Formula, Case, Functional, Remark, Result
gas-phase reaction MoO2(acac)2 → MoO2(acac) + acac, acac: acetylacetonate, r²SCAN+rVV10//PBE0-D3(BJ), not checked against measurements, ΔHr(T = 298 K) 327.6 kJ/mol
gas-phase reaction HfCl4 + Si(OOH)(OSiH3)3 → Hf(OOSi(OSiH3)3)Cl3 + HCl, second reactant: a molecular model of a hydroperoxide; surface modeled: silica, r²SCAN-D4//ωB97X-D3(BJ), "not checked against measurements; the new group bends back onto the metal, which a surface may not allow", ΔHr(T = 298 K) -28.5 kJ/mol
gas-phase reaction Rh(allyl)3 + NH3 → Rh(allyl)2(NH2) + propene, -, CCSD(T)//PBE0-D3(BJ), not checked against measurements, 298 K reaction enthalpy 81.3 kJ/mol
the gas-phase reaction Sn(OMe)4 → SnH(OMe)3 + HCHO, -, CCSD(T)//PBE0-D3(BJ), not checked against measurements, 298 K reaction enthalpy 101.4 kJ/mol
gas-phase oxidative addition Rh(MeCp) + H2 → RhH2(MeCp), -, PW6B95-D3(BJ)//ωB97X-D3(BJ), the same calculation in ωB97M-V missed its lab check on transition metals' reaction enthalpies, ΔHr(T = 298 K) -110.5 kJ/mol
addition OsO4(g) + BH3(g) → OsH(O)3(BH2O)(g), -, ωB97M-V//ωB97X-D3(BJ), not checked against measurements, ΔHr(T = 298 K) -76.1 kJ/mol; ΔGr at 1 bar and 100 °C -29.8 kJ/mol; ΔGr at 1 bar and 200 °C -17.1 kJ/mol; ΔGr at 1 bar and 300 °C -4.5 kJ/mol; ΔGr at 1 bar and 400 °C 7.9 kJ/mol
the gas-phase abstraction Ru(cymene)(tmm) + H → Ru(cyclo[C(CH(CH3)2)CHCHC(CH2)CHCH])(tmm) + H2, "cymene: p-cymene, tmm: trimethylenemethane", PBE0-D3(BJ)//ωB97X-D3(BJ), the same calculation in ωB97M-V missed its lab check on transition metals' reaction enthalpies, ΔHr(T = 298 K) -48.9 kJ/mol
gas-phase reaction AlH2Cl → AlH2 + Cl, -, ωB97M(2)//PBE0-D3(BJ), not checked against measurements, ΔHr(T = 298 K) 502.4 kJ/mol